{"formula": "amorphous In-Zn oxide (In:Zn = 5:1)", "case": "metal atom (of those within 4 Å) whose 1s level changes most at interstitial H (charge +1)", "xc": "HSE06 ΔSCF on r²SCAN geometries", "remark": "not checked against measurements; a learned potential made the glass", "1-standard-deviation spread of the In 3d XPS chemical shift over the 5 sites at which that atom is indium [eV]": 0.07}
{"formula": "a-In–Ga–Zn–O with cation ratio In:Ga:Zn = 5:1:3", "case": "nearest metal to an H on metal at interstitial H (charge -1)", "xc": "LAK ΔSCF on r²SCAN geometries", "remark": "not checked against measurements; a learned potential made the glass; some sites include a lasting rearrangement of the glass; most sites probably have a lower form", "1-standard-deviation spread of the In 3d XPS chemical shift over the 9 sites at which that atom is indium [eV]": 0.20, "1-standard-deviation spread of the Zn 2p XPS chemical shift over the 7 sites at which that atom is zinc [eV]": 0.15}